First-principles data

Formula & Space group & Functional & Density of states within about 0.4 eV of the Fermi level [states/eV per atom] \\
\hline
PdSr$_2$ & I4/mmm, #139 & r²SCAN & 0.587 \\